Simulation summary

CuIr2Sr2Si3 (space group No. 38), (0 1 0) facet, 8.4 Å thin film by DFT-PBEsol → work function 3.54 eV
SnBiSbTe4, neutral Te-on-Sb antisite in a sheet, 28-atom cell by hybrid DFT (HSE06) (remark: doubtful: a missing or small moment may come from starting with too little spin, or none) → work function 4.66 eV
HfPdNiAl (space group P-6m2), (11-20) surface, 4.1 Å film by hybrid DFT (HSE06) → work function 4.35 eV
Ir2Zn2B (space group P4/mbm), (100) surface, 8.5 Å film by r2SCAN+SOC → work function 4.34 eV
Pd2Ga2Al (space group P-3m1), (10-10) surface, 11.0 Å film by DFT-PBEsol → work function 4.68 eV
Al3NiRh2 (space group No. 123), (1 0 1) facet, 11.2 Å thin film by hybrid DFT (HSE06) → work function 3.80 eV
PdAuAg4 (space group C2/m), (010) surface, 8.1 Å film by optPBE-vdW → work function 4.70 eV
orthorhombic SnPd, (1 1 0) facet, 5.0 Å thin film by hybrid DFT (HSE06) (remark: doubtful) → work function 4.66 eV
Y3GaSi3 (space group Imm2), (100) surface, 9.7 Å film by DFT-PBEsol → work function 3.81 eV
Cu2CoRu (space group No. 123), (1 1 0) facet, 5.3 Å thin film by DFT (r2SCAN) (remark: doubtful: the cell isn't fully relaxed) → work function 4.54 eV
Ta2Ti3C4 (space group No. 12), (0 0 1) facet, 19.6 Å thin film by r2SCAN+SOC → work function 3.79 eV
RuTa (space group No. 65), (0 1 0) facet, 10.1 Å thin film by DFT (r2SCAN) → work function 4.05 eV
MoW4Nb5 (space group No. 123), (1 1 0) facet, 4.5 Å thin film by DFT-PBEsol → work function 4.54 eV
Sr2Pd3 (space group Cmce), (110) surface, 9.7 Å film by DFT (r2SCAN) → work function 3.12 eV
MnAsSe (space group No. 14), (0 0 1) facet, 10.7 Å thin film by DFT-PBEsol → work function 4.85 eV
Ni2YMgSi2 (space group No. 164), (11-20) facet, 6.0 Å thin film by DFT (r2SCAN) → work function 4.15 eV
CaY2Te3, (010) film, about 9 Å thick by DFT (r2SCAN) → work function 2.70 eV
Sc5Pt4Zn (space group P4/mmm), (110) surface, 9.4 Å film by r2SCAN+rVV10 → work function 3.79 eV
AlTi4SiN2 (space group No. 187), (11-20) facet, 7.4 Å thin film by DFT (LDA) → work function 3.50 eV
Co2CaBP (space group No. 107), (1 0 0) facet, 5.4 Å thin film by v2-sregTM → work function 4.09 eV
Zr2FeIn (space group P4/mmm), (110) surface, 6.7 Å film by hybrid DFT (HSE06) (remark: doubtful) → work function 3.95 eV
BaSrCuGe, (11-20) film, about 9 Å thick (on the ordered crystal's own axes), with Ca for the outermost Ba by SOGGA → work function 2.95 eV
ZnCoMn2, film with its surfaces parallel to the (110) planes, thickness ~8 Å, Ge replacing the outermost Zn atoms by DFT-PBEsol (remark: doubtful) → work function 4.64 eV
La4Mg5Ca (space group No. 123), (1 0 1) facet, 15.4 Å thin film by SOGGA → work function 2.95 eV
AgCuAl (space group P21/m), (010) surface, 4.4 Å film by DFT (r2SCAN) → work function 4.68 eV
Mn5Ga6 (space group Immm), (001) surface, 11.8 Å film by DFT (r2SCAN) → work function 4.38 eV
Cr5W (space group No. 12), (1 0 0) facet, 8.6 Å thin film by optPBE-vdW → work function 4.43 eV
V3W2Mo3 (space group Immm), (100) surface, 4.6 Å film by r2SCAN+SOC → work function 4.12 eV
V3WSe8 (space group No. 8), nanosheet, 1-layer-thick film by DFT (LDA) (remark: doubtful) → work function 5.65 eV
IrV2C, film with its surfaces parallel to the (11-20) planes, ≈7-Å-thick layer, indices in the ordered crystal's lattice basis by DFT (r2SCAN) → work function 4.17 eV
ZnCa (space group No. 221), (1 1 0) facet, 20.4 Å thin film by mBEEF → work function 3.16 eV
TaZrC2 (space group No. 12), (0 1 0) facet, 8.0 Å thin film by BLYP → work function 2.94 eV